Calculated properties

CdKSnTe4Tl [I222, orthorhombic], (001)-oriented surface, 12.7-Å-thick slab by DFT-HSE06 -> calculated smallest direct gap 1.940 eV
NiSe2O5 [C2/c], neutral O vacancy (site 1 of 3), 32-atom cell by DFT-r2SCAN -> cell spin magnetic moment 0.000 μ_B, maximum local spin moment 1.698 μ_B
Hf5Se8Zr [P1, triclinic] by DFT-PBEsol -> formation enthalpy -1.27 eV atom⁻¹
GeSi4 [I-4m2, tetragonal] by DFT-r2SCAN -> unit-cell edge length a 3.878 Å, c 27.36 Å
Ba2LaRuO6 [P-1], neutral O vacancy (site 2 of 3), 30-atom cell by DFT-PBEsol (remark: not the ground state) -> cell spin magnetic moment 7 μ_B, maximum local spin moment 1.340 μ_B
MoWZr3 [Cmcm, orthorhombic] by DFT-HSE06 (remark: doubtful: it includes the strain energy of another functional's geometry) -> formation enthalpy 0.20 eV atom⁻¹
Ag4AlCu3 [R3m, rhombohedral], (11-20)-oriented surface, 5.6-Å-thick slab by SG4 (remark: doubtful: the k-mesh, or the interpolation on it, may be too coarse) -> density of electronic states g(E) within roughly 0.2 eV on either side of the Fermi level 0.311 states/eV per atom
HfO8TiV2, (100)-oriented slab, ≈10-Å-thick layer with the outermost O substituted by Se, indices in the ordered crystal's lattice basis by DFT-PBEsol -> average nearest-neighbour interatomic distance 1.971 Å, vertical height h between the lowest and highest atoms 10.88 Å, minimum distance d_min from a substitution site to any atom in the rest of the slab 2.544 Å
InMgSc3 [Cmcm, orthorhombic], (110)-oriented surface, 9.1-Å-thick slab by PET-MAD-S 1.6 (machine-learned potential) -> γ_surf 1.31 J/m^2
As3Ga5InP3 [Pmm2, orthorhombic], neutral gallium vacancy (next to 3 As and 1 P), 24-site supercell by TASK -> calculated widest band gap in the vicinity of the Fermi level 1.419 eV, calculated gap between the highest occupied and lowest unoccupied levels 0.000 eV
Al8As5PSb2 [Pm, monoclinic], neutral aluminum self-interstitial, 48-site supercell by RS-DDH (remark: doubtful) -> cell spin magnetic moment 1 μ_B
Co4Ge4ScSn2 [I-42m, tetragonal] by DFT-PBEsol (remark: without LO-TO splitting) -> ω_max(Γ) 330 cm^-1